DFT results

We ran PBEsol+DMFT at 600 K with a fixed double counting, paramagnetic on C4MoZr4 [I4/m] and found that its DMFT gap in the paramagnetic phase is 0.0 eV, its mass renormalisation factor within DMFT is 1.07, its DMFT-calculated electronic heat capacity coefficient per f.u. is 9.7 mJ/(mol K²), its maximum root-mean-square z component of the instantaneous local moment in DMFT is 1.76 μB and its largest screened local moment along one axis from paramagnetic DMFT is 0.17 μB.

We ran PBEsol+DMFT at 600 K with a fixed double counting, paramagnetic on Fe5GaGe2 [I4/mmm] and found that its DMFT gap in the paramagnetic phase is 0.0 eV, its maximum root-mean-square z component of the instantaneous local moment in DMFT is 2.36 μB and its local magnetic moment at long times in dynamical mean-field theory is 1.87 μB.